Computed values

CaAu5Al (I-4m2) by r2SCAN meta-GGA => net magnetic moment 0.0 μB per atom
orthorhombic NbVB$_2$ (Cmcm), dilute limit of Cu doping by r2SCAN meta-GGA => heat of solution of Cu 2.00 eV, heat of solution of Cu at saturation 2.00 eV, change of volume by one atom of Cu 8.1 Å³, excess of the heat at saturation over that from the element 0.00 eV
orthorhombic VMnP (Pnma) by r2SCAN meta-GGA => formation energy -0.8 eV per atom
orthorhombic Sc$_2$SiAs (Cmcm) by r2SCAN meta-GGA => shear modulus 62 GPa, Young's modulus 153 GPa
trigonal In$_4$Sb$_2$S$_9$ (P$\bar{3}$c1) by r2SCAN meta-GGA => shear modulus 25 GPa, Young's modulus 67 GPa
LiTaO2 (P-6m2) by HSE06 hybrid DFT => calculated least direct gap 2.69 eV
LiGdAg3Ir3S8O32 (10-1) (#2) by r2SCAN meta-GGA => surface energy 0.6 J/m²
rhombohedral Fe$_3$CoAlSi$_3$ (R3), neutral vacant iron site, Fe-rich by r2SCAN meta-GGA => formation energy 1.3 eV
hexagonal ordered Ta$_{0.25}$Nb$_{0.75}$N (P$\bar{6}$m2), (11$\bar{2}$0) facet by r2SCAN meta-GGA => surface energy 3.2 J/m²
orthorhombic MoO$_2$Cl$_2$ (Fmm2), (100) facet by r2SCAN+rVV10 => semilocal ionisation energy 8.23 eV, semilocal electron affinity 5.75 eV
orthorhombic Ca$_{25}$NiS$_{24}$ (Immm) by r2SCAN meta-GGA => formation energy -2.3 eV per atom
triclinic Lu$_3$TaV$_7$SiO$_{24}$ (P1) by HSE06 hybrid DFT (remark: the magnetic order is undecided) => net magnetic moment 0.1 μB per atom